Within DFT (r2SCAN), interstitial H in GaSb-I (q = +1) is found to have a distance from H to Sb (the nearest Sb) of 1.77 Å, a distance from H to Ga (the nearest Ga) of 1.80 Å, a distance from H to Sb (the 2nd to 4th nearest Sb) of 3.42 Å and a distance from H to Ga (the 2nd to 4th nearest Ga) of 3.48 Å.